Simulation summary

formula	system	method	remark	result
the reaction CH3CH2I* → CH3CHI* + H* on Mo(110) precovered with 5.3 Br per nm²	1.12 nm² cell	rev-vdW-DF2	not checked against measurements; an adsorbed state may be short-lived	reaction energy (each species adsorbed separately) 2.17 eV
gaseous PF5	name: phosphorus pentafluoride	binary-encounter-Bethe (BEB) theory on G0W0 levels//ωB97X-D3(BJ)	not checked against measurements	total electron-impact ionization cross section at 500 eV 4.94 Å²; total electron-impact ionization cross section at 1000 eV 3.17 Å²
amorphous InGaZnO4 (a-InGaZnO4)	Ga atom (bonded to 4 O; 3.99 Å from the defect) at an O vacancy with one H 2.3 Å away (charge +1; as H on metal; the missing O was bonded to 1 In, 1 Ga and 2 Zn; the metals nearest to the vacant site are Ga at 2.0 Å, Zn at 2.2 Å, Zn at 2.4 Å, In at 3.0 Å and Ga at 3.1 Å)	r2SCAN meta-GGA	not checked against measurements; a learned potential made the glass; without the cell's charged background, about 0.2 eV higher per unit of positive charge; with the core hole its sign may differ	initial-state Ga 1s binding-energy shift (relative to its element's mean in the defect-free film) 0.15 eV; initial-state Ga 1s binding-energy shift (relative to the same atom without the defect) -0.01 eV
non-crystalline La2Si2O7	reaction La-O + CH3OH → La-OCH3 + H-O of one molecule with one La-O bond, for cleavage of one 2.16 Å bond chosen for its low transition- and final-state energies, with attack on La bound to 6 O and the leaving O bridging 3 La at 127° and 138° to the cleaved bond	PBE0-D3(BJ) on r²SCAN+rVV10 geometries	a learned potential made the glass	calculated gap of the cell at Γ (before the molecule comes) 6.68 eV